Simulation summary

r2SCAN run on (100) ordered In₀.₄Al₀.₆N surface (No. 5), 10.9-Å-thick slab finished: IP = 4.09 eV
HISS run on HgP2 (Pna21), (100) surface, 19.6 Å film finished: IP = 5.34 eV
PBEsol run on (100) Cd₂SnGeAs₄ surface (No. 82), 15.1-Å-thick slab finished: IP = 4.74 eV
r2SCAN run on (112̄0) ordered CdS₀.₅Se₀.₅ surface (No. 156), 8.4-Å-thick slab finished: IP = 6.25 eV